With r²SCAN+rVV10, we obtain for the Au_5 cluster on α-cristobalite SiO2(101) (2.4 OSiMe3/nm², 2.4 OH/nm²) (lowest-energy 3D or upright configuration) (remark: may include a change of the surface itself; an atom lies within the surface) a shortest Au-Au distance in the cluster of 2.54 Å, a d_min(H_surf) of 2.13 Å, a qB(cluster) of -0.07 e, a Σm_Hirshfeld over the cluster atoms (spin only) of 0.9 Bohr magnetons and an energy to detach the cluster from the support with its shape held frozen (positive if bound) of 2.51 eV.